Simulation summary

PBE predicts that AgSbOTe in P3m1 has a computed band gap of 0.0 eV.
HSE06 gives MgCdSSe in Pmm2, #25 (-3% biaxial strain in the (001) plane) a computed band gap of 2.7 eV.
PBE predicts that a two-dimensional crystal of MoTe2 has a computed band gap of 1.1 eV.
mBJ gives Al4P3As in I-42m a computed band gap of 2.2 eV.
LDA predicts that Ga10P8SbAs in Pm, #6 has a computed band gap of 0.2 eV.
RPBE gives PbCd4S4Se in I-4m2 a computed band gap of 1.3 eV.
PBE predicts that Ba3SrSn4O12 in Pmm2, #25 (-1.2% uniaxial strain along [100]) has a computed band gap of 1.4 eV.
HSE06 predicts that rock-salt NaBr in Fm-3m (at 6 GPa) has a computed band gap of 6.0 eV. Experiment gives NaBr (NaCl structure, Fm-3m) at ambient pressure a band gap of 7.5 eV (approximate value).
PBEsol predicts that GeSi5 in P3m1 (at 2 GPa) has a computed band gap of 0.4 eV.
HSE03 gives InBAs2 in P3m1 a computed band gap of 0.0 eV.
r2SCAN predicts that Ca4As2Se in P-6m2 has a computed band gap of 0.4 eV.
PBE gives TaNbRu2 in Pmmm, #47 a computed band gap of 0.0 eV.
r2SCAN gives Sr2ZrTiO6 in P4mm, #99 (on the lattice of Ba2ZrTiO6) a computed band gap of 2.9 eV.
PBE0 predicts that double perovskite LiSr2ReO6 in Fm-3m, #225 (+2% uniaxial strain along [111]) has a computed band gap of 3.8 eV.
PBE gives In4GaAlP6 in Cm, #8 (+1.5% uniaxial strain along [100]) a computed band gap of 0.7 eV.
PBEsol predicts that otavite (CdCO3) in R-3c, #167 has a computed band gap of 2.7 eV.